DFT results

Calculations on a Zn_Si-Fᵢ pair in Si (charge 0, spin 1/2, about Cs symmetry, nucleus: Si with 1 Zn at 2.32 Å and 3 Si at 2.32 to 2.35 Å, 4.12 Å from the atom with the most spin, mean of 2 alike) with PBEsol on HSE06 geometries yield a net spin on the atom (in its Voronoi cell) of 0.037 electrons.